Computed values

When TlBS2 (R-3m) is calculated with r²SCAN+rVV10, the theoretical density is 5.66 g/cm³, the energy relative to competing phases is -30 meV atom⁻¹ and the cohesion energy is 4.26 eV/atom.